First-principles data

Formula, Space group, Functional, Remark, Piezoelectric constant e11 [C/m²], Piezoelectric constant e12 [C/m²], Piezoelectric constant e13 [C/m²], Piezoelectric constant e15 [C/m²], Piezoelectric constant e24 [C/m²], Piezoelectric constant e26 [C/m²]
ordered In0.125Al0.875N, Cm, DFT (r2SCAN), signs depend on the cell's orientation, 1.35, -0.57, -0.57, 0.01, 0.15, -0.33